Simulation summary

Within DFT-LDA, VMn2Al (Pm-3m) (remark: doubtful: it includes the strain energy of another functional's geometry) is found to have an enthalpy of formation of -0.26 eV per atom.
Within MACE-MPA-0 (machine-learned potential), orthorhombic PtPdGeSi (Pmc2_1) is found to have an enthalpy of formation of -0.52 eV per atom.
Within r2SCAN meta-GGA, rhombohedral HfTa2MoC4 (R3m) is found to have an enthalpy of formation of -0.66 eV per atom.
Within PET-OMat-S (machine-learned potential), CoNi2Cu2 (I4/mmm) is found to have an enthalpy of formation of 0.09 eV per atom.
Within DFT (PBEsol), monoclinic HfWZr2Si4 (Pm) is found to have an enthalpy of formation of -0.70 eV per atom.
Within DFT-LDA, monoclinic MnZnSb2O7 (C2) is found to have an enthalpy of formation of -1.35 eV per atom.
Within DFT (PBEsol), ramsdellite manganese dioxide (Pnma) is found to have an enthalpy of formation of -1.78 eV per atom. In the lab, it shows a formation enthalpy of -520.1 kJ/mol (orthorhombic, 298 K).
Within DFT (PBEsol), orthorhombic Mn2Fe3Pt3 (Pmm2) (remark: doubtful) is found to have an enthalpy of formation of -0.10 eV per atom.
Within DFT (PBE), orthorhombic Pb4SSeTe2 (Pmm2) is found to have an enthalpy of formation of -0.46 eV per atom.
Within PBE+D3(BJ), W3ZrS6Se2 (Imm2) is found to have an enthalpy of formation of -0.92 eV per atom.
monoclinic Rb2CoSe2O6 (C2/m) was studied in PBE+U, where its enthalpy of formation equals -1.60 eV per atom.
tetragonal RuVSi4 (P4/mmm) was studied in r2SCAN meta-GGA, where its enthalpy of formation equals -0.26 eV per atom.
Within r2SCAN meta-GGA, tetragonal Na2YBiSb (P4/nmm) (remark: doubtful: it includes the strain energy of another functional's geometry) is found to have an enthalpy of formation of -0.39 eV per atom.
Within revPBE, tetragonal tin(IV) sulfide (I-42d) (remark: doubtful: it includes the strain energy of another functional's geometry) is found to have an enthalpy of formation of -0.25 eV per atom. Experiment gives SnS2 (P-3m1) a formation enthalpy of -154 kJ/mol (298 K).
tetragonal TaW2Nb2 (I4/mmm) was studied in r2SCAN meta-GGA (remark: doubtful: it includes the strain energy of another functional's geometry), where its enthalpy of formation equals -0.04 eV per atom.
rhombohedral Nb2CSi (R-3m) was studied in optB86b-vdW (remark: doubtful: it includes the strain energy of another functional's geometry), where its enthalpy of formation equals -0.47 eV per atom.